DFT results

Formula, Symmetry, Case, Method, Remark, Result, measured
film of MoSi2-type TaNi2(001) on hexagonal AlN(10-10), -, -, r2SCAN+rVV10, this method failed a lab check: work of separation, ideal work of separation 2.68 J/m2, -
film of antifluorite Mg2Si(111) on anti-Ruddlesden-Popper Ca4P2O(101), -, -, r2SCAN+rVV10, -, ideal work of separation 1.09 J/m2; shortest interatomic distance across the interface 2.55 Å; dipole potential step across the interface 0.944 eV, -
"In0.5625Ga0.4375As–In0.1875Al0.4375Ga0.375As0.625Sb0.375 heterointerface, (001) orientation, at the in-plane lattice constant of InP", -, -, HSE06 + SOC, -, ΔEc (second layer relative to the first layer) 0.738 eV; ΔEv (first layer relative to the second layer) -0.141 eV; computed Eg(first layer) 0.601 eV; computed Eg(second layer) 1.20 eV, -
film of PbFCl-type NdOCl(001) on tetragonal Ba2OTe(001), -, -, r2SCAN+rVV10, -, ideal work of separation 0.236 J/m2; shortest interatomic distance across the interface 3.45 Å; dipole potential step across the interface 0.0380 eV, -
F-43m ZnSe(110) on I-42d CuAlSe2(110), -, -, r2SCAN+rVV10, -, ideal work of separation 1.12 J/m2; shortest interatomic distance across the interface 2.37 Å; dipole potential step across the interface -0.308 eV, -
"Al0.25Ga0.75N–In0.125Ga0.875N heterointerface, (0001) orientation, at the in-plane lattice constant of GaN", -, -, HSE06 + SOC, -, ΔEc (second layer relative to the first layer) -0.620 eV; computed Eg(first layer) 3.68 eV; computed Eg(second layer) 2.75 eV, -
BiOBr on HfSeS, -, -, HSE06 with r2SCAN's spin-orbit shift, -, computed Eg(bottom layer) 1.41 eV; computed Eg(top layer) 3.08 eV, -
CuPd(110) in contact with Mo-terminated tungsten carbide-type MoC(0001), -, -, r2SCAN+rVV10, -, ideal work of separation 4.23 J/m2; work of adhesion Wad (at most 2γ_metal) 3.90 J/m2; wetting angle 0 °; interfacial spacing d 2.24 Å, -
I4/mmm Bi2O2Se(101) on I4/mmm Bi2O2Te(101), -, -, r2SCAN+rVV10, -, ideal work of separation 1.28 J/m2; shortest interatomic distance across the interface 2.29 Å; dipole potential step across the interface -0.0766 eV, -
trigonal SiO2(01-11)/sillenite Bi12GeO20(100), -, -, r2SCAN+rVV10 with HSE06 band edges, -, ΔEv (film relative to the substrate) -1.37 eV; ΔEc (film relative to the substrate) 3.12 eV, -
film of body-centered tetragonal In(001) on orthorhombic KAs(001), -, -, r2SCAN+rVV10, -, shortest interatomic distance across the interface 3.02 Å; dipole potential step across the interface 2.29 eV, -
film of cubic CaSe(100) on tetragonal InGaAs2(001) [zincblende (100)], -, -, r2SCAN+rVV10, -, ideal work of separation 0.806 J/m2; shortest interatomic distance across the interface 3.06 Å; dipole potential step across the interface -1.03 eV, -
"film of trigonal PtSe2(0001) on hexagonal AlN(0001)B, fit 3", -, -, r2SCAN+rVV10, -, shortest interatomic distance across the interface 2.43 Å; dipole potential step across the interface 0.345 eV, -
film of zinc-blende BeTe(110) on cubic GaP(110), -, -, r2SCAN+rVV10, -, ideal work of separation 1.63 J/m2; shortest interatomic distance across the interface 2.13 Å; dipole potential step across the interface -0.173 eV, -
Mo(110) in contact with TiO2(110) (brookite type), -, -, r2SCAN+rVV10, this method failed a lab check: a work of adhesion's change between two substrates, ideal work of separation 2.57 J/m2; work of adhesion Wad (at most 2γ_metal) 2.57 J/m2; wetting angle 104 °, -
Fm-3m MgS(100) on R-3m Bi2GeTe4(0001), -, -, r2SCAN+rVV10, -, ideal work of separation 0.322 J/m2; shortest interatomic distance across the interface 3.28 Å; dipole potential step across the interface 0.101 eV, -
Tc2LuSiC, Immm, -, r²SCAN, -, calculated density 9.20 g cm⁻³; decomposition energy (negative if stable) 122 meV/atom; cohesive energy per atom 6.27 eV/atom; total DOS at the Fermi energy 0.61 per eV per atom, -
film of hexagonal ZnO(11-20) on tetragonal ScVO4(110), -, -, r2SCAN+rVV10, -, ideal work of separation 0.850 J/m2; shortest interatomic distance across the interface 2.01 Å; dipole potential step across the interface -0.309 eV, -
VTi, Pm-3m, -, r²SCAN, -, calculated density 5.05 g cm⁻³; decomposition energy (negative if stable) -86 meV/atom; cohesive energy per atom 4.78 eV/atom; total DOS at the Fermi energy 0.62 per eV per atom, -
perovskite CaSnO3(100)/orthorhombic Bi2S3(100), -, -, r2SCAN+rVV10 with HSE06 band edges, -, ΔEv (film relative to the substrate) -1.78 eV; ΔEc (film relative to the substrate) 0.800 eV, -
AlCuTi2Hf5, Cmmm, partner: MgO(001), r²SCAN, -, r2SCAN-calculated adhesion work W_adh at the interface with MgO(001) 1.87 J/m2, -
LaBa2N2Br, P-3m1, -, r2SCAN+rVV10, -, calculated density 5.88 g cm⁻³; decomposition energy (negative if stable) 44 meV/atom; cohesive energy per atom 4.78 eV/atom, -
monoclinic Al2O3(100)/tetragonal ZnCN2(100), -, -, r2SCAN+rVV10 with HSE06 band edges, -, ΔEv (film relative to the substrate) -0.999 eV; ΔEc (film relative to the substrate) 0.719 eV, -
"In0.625Ga0.375As0.6875P0.3125–In0.3125Al0.6875As0.875P0.125 heterointerface, (001) orientation, at the in-plane lattice constant of InP", -, -, HSE06 + SOC, -, ΔEv (first layer relative to the second layer) 0.210 eV; computed Eg(first layer) 0.810 eV, -
P-3m1 CaI2(0001) on R-3m KNdTe2(0001), -, -, r2SCAN+rVV10 with HSE06 band edges, 4f levels left out, ΔEv (film relative to the substrate) -4.10 eV; ΔEc (film relative to the substrate) -1.41 eV, -
"Fm-3m ZrB12(100) on P42/nmc ZrO2(100), fit 3", -, -, r2SCAN+rVV10, this method failed a lab check: work of separation, ideal work of separation 1.99 J/m2, -
film of cubic LaPb3(110) on hexagonal AlN(11-20), -, -, r2SCAN+rVV10, this method failed a lab check: work of separation, ideal work of separation 0.952 J/m2, -
film of trigonal La2O3(0001) on cubic CeO2(111), -, -, r2SCAN+rVV10, -, ideal work of separation 1.92 J/m2; shortest interatomic distance across the interface 2.40 Å; dipole potential step across the interface -0.833 eV, -
film of cubic ScPt(110) on orthorhombic SrSnO3(001), -, -, r2SCAN+rVV10, -, shortest interatomic distance across the interface 1.91 Å; dipole potential step across the interface -0.374 eV, -
amorphous SiO2 on 4H-SiC, -, -, r2SCAN with hybrid band edges, a learned potential made the glass; this method failed a lab check: barrier for electrons, ΔEc (insulator relative to the semiconductor) 3.17 eV, the interface of SiO2 with SiC (4H): conduction band offset = 2.7 eV (SiO2's edge is the higher)
Ir(111) in contact with rock salt-type KBr(110), -, -, r2SCAN+rVV10, -, interfacial spacing d 2.76 Å, -
"Ia-3 Mg3P2(110) on Pnma LaYO3(001), fit 2", -, -, r2SCAN+rVV10 with HSE06 band edges, -, ΔEv (film relative to the substrate) 1.87 eV; ΔEc (film relative to the substrate) -2.26 eV, -